Calculated properties

Within DFT-r2SCAN, a (111) slab of Cu₇Ag (Fm3̄m) is found to have a surface energy of 1.39 J/m2.